DFT results

CuCa₅ in C2/m / DFT (r2SCAN) / formation energy from the elements 0.0 eV atom⁻¹
Rb2Cu2NpTe4 in C2/m / hybrid DFT (HSE06) / calculated VBM–CBM gap 0.6 eV
Sn₂Sc₃Y₂ in C2/m / DFT (r2SCAN) / worst-axis resistivity scaling figure of merit ρ0 × λ 179 ×10⁻¹⁶ Ω m²
Sn₂CaF₁₁ in Ibam / DFT (r2SCAN) / magnetic polarization J 0.051 T
Sc4Pd2ZnIn in R-3m / DFT (r2SCAN) / dip position in the reflection spectrum 400 nm / reflectivity at the dip wavelength 32 %
NbTl₂O₃F in I4mm / r2SCAN+rVV10 / ⟨q_Bader⟩(Tl) 0.80 e / ⟨q_Bader⟩(Nb) 2.86 e / ⟨q_Bader⟩(O) -1.21 e / ⟨q_Bader⟩(F) -0.83 e
GeIrSe in P2₁/c / hybrid DFT (HSE06) / calculated smallest direct band-gap energy Eg,dir 1.66 eV / calculated band gap with SOC 1.43 eV / calculated minimum vertical band gap in the presence of SOC 1.61 eV
PbCrO₄B in Pnma / r2SCAN+U / maximum local spin magnetic moment μ_spin within a sphere 2.40 Bohr magnetons / mean spin splitting ⟨ΔEs⟩ of the filled bands (topmost 1 eV) 0.009 eV / avg. spin splitting (CBM to CBM + 1 eV) 0.014 eV